DFT results

With ωB97M-V//ωB97X-D3(BJ), we obtain for the appearance of F⁺ from gaseous ZrF(OH)2 under electron impact (co-products: Zr(OH)2 + 2 e⁻) (remark: not checked against measurements; a ground state's spin is unsure) a 0 K thermochemical threshold energy of 24.43 eV.

With PBE0-D3(BJ)//ωB97X-D3(BJ), we obtain for the gas-phase dissociative electron attachment e⁻ + SnHEt → SnEt⁻ + H (remark: not checked against measurements) a 0 K thermochemical threshold energy of 1.52 eV.

Calculations on the gas-phase dissociative ionization e⁻ + GeH2(tBu) → GeH2⁺ (as loosely held pieces) + tBu + 2 e⁻ with r²SCAN-D4//ωB97X-D3(BJ) (remark: not checked against measurements) yield a 0 K thermochemical threshold energy of 10.67 eV.

Calculations on the gas-phase dissociative ionization e⁻ + Ir(CO)3(NO) → Ir(CO)3 + NO⁺ + 2 e⁻ with PBE0-D3(BJ)//ωB97X-D3(BJ) (remark: not checked against measurements) yield a 0 K thermochemical threshold energy of 11.61 eV.

Calculations on the appearance of Br⁺ from gaseous TaClBr3 under electron impact (co-products: TaClBr2 + 2 e⁻) with B2GP-PLYP-D3(BJ)//ωB97X-D3(BJ) (remark: not checked against measurements; a ground state's spin is unsure) yield a 0 K thermochemical threshold energy of 15.62 eV.

With CCSD(T)//ωB97X-D3(BJ), we obtain for the gas-phase dissociative ionization e⁻ + TiMeCl3 → TiCl3 + CH3⁺ + 2 e⁻ (remark: not checked against measurements; some of this molecule's thresholds have a large triples correction) a 0 K thermochemical threshold energy of 12.18 eV.

With r²SCAN-D4//ωB97X-D3(BJ), we obtain for gas-phase ion-pair production with cation rearrangement (e⁻ + SiH3(NiPr2) → SiH3⁻ + NiPr2⁺ + e⁻) (remark: not checked against measurements) a 0 K thermochemical threshold energy of 7.35 eV.

Calculations on dissociative electron attachment to gas-phase TiCl2(OH)2 yielding Cl⁻ and TiCl(OH)2 with PBE0-D3(BJ)//ωB97X-D3(BJ) (remark: not checked against measurements) yield a 0 K thermochemical threshold energy of 0.49 eV.

Calculations on the gas-phase dissociative ionization e⁻ + ZrF4(PMe3) → ZrF4⁺ + PMe3 + 2 e⁻ with PBE0-D3(BJ)//ωB97X-D3(BJ) (remark: not checked against measurements) yield a 0 K thermochemical threshold energy of 14.53 eV.

With ωB97M-V//ωB97X-D3(BJ), we obtain for the FeCl2(CO)2⁺ + CO + 2e⁻ channel in electron ionization of gas-phase FeCl2(CO)3 (remark: not checked against measurements; a ground state's spin is unsure) a 0 K thermochemical threshold energy of 9.33 eV.

With B2GP-PLYP-D3(BJ)//ωB97X-D3(BJ), we obtain for the InCl2⁺ + NH2 + 2e⁻ channel in electron ionization of gas-phase InCl2(NH2) (remark: not checked against measurements) a 0 K thermochemical threshold energy of 11.01 eV.

Calculations on the appearance of I⁺ from gaseous SnOI2 under electron impact (co-products: SnOI + 2 e⁻) with r²SCAN-D4//ωB97X-D3(BJ) (remark: not checked against measurements) yield a 0 K thermochemical threshold energy of 12.21 eV.